DFT results

## In₈Ag₈SbTe₇S₇At (space group P1)
HSEsol results
volume: 28.9 Å³ per atom